Simulation summary

hexagonal GaN, (Fe_Ga–Sc_Ga) defect complex, charge +1, spin 2, about C1 symmetry, nucleus: Ga with 4 N at 1.92 to 1.97 Å, 3.24 Å from the atom with the most spin by r2SCAN on HSE06 geometries → ⁶⁹Ga quadrupole coupling constant 13.7 MHz, Voronoi spin population of the atom 0.015 electrons